ordered Hf0.5Zr0.5N (space group P4/mmm)
functional: PET-OMAD-S (machine-learned potential)
B0: 255 GPa

ordered InGa0.5Al0.5O3 (space group R3)
functional: DFT-PBE
B0: 163 GPa

MgCdHgSe3 (space group P3m1)
functional: DFT (LDA)
B0: 56 GPa

W2ReO9 (space group P4/mmm)
functional: PET-OMat-S (machine-learned potential)
B0: 223 GPa

Sr2Hg4TlIn (space group R-3m)
functional: MACE-MPA-0 (machine-learned potential)
B0: 29 GPa

LiTi2Se4 (space group Fd-3m)
functional: GFN1-xTB (tight binding)
B0: 51 GPa

InGaSb2 (space group P3m1), on the lattice of InAlSb2
functional: DFT-PBEsol
B0: 44 GPa

Ag
functional: DFT-PBE
B0: 91 GPa
expt.: bulk modulus 100.7 GPa (fcc)

PbZrO2Se (space group P4/mmm), on the lattice of BaZrO2Se
functional: DFT-PBE
B0: 85 GPa

CrWCN (space group P3m1)
functional: SevenNet-l3i5 (machine-learned potential)
B0: 385 GPa

YSc2GaN4 (space group P4/mmm), on the lattice of YSc2InN4
functional: MACE-MPA-0 (machine-learned potential)
B0: 141 GPa

Y3Sc2InN6 (space group Cm)
functional: SevenNet-0 (machine-learned potential)
B0: 161 GPa

GaP (space group R-3m)
functional: PET-MAD-S 1.6 (machine-learned potential)
B0: 77 GPa
expt.: GaP (F-43m): bulk modulus 88 GPa (293 K)

SnGe2Se3 (space group P3m1)
functional: DFT-PBEsol
B0: 50 GPa

Cu2ScGaO4 (space group P-3m1)
functional: SevenNet-l3i5 (machine-learned potential)
B0: 145 GPa

Ta5MoN6 (space group Pmm2)
functional: PET-OMAD-S (machine-learned potential)
B0: 322 GPa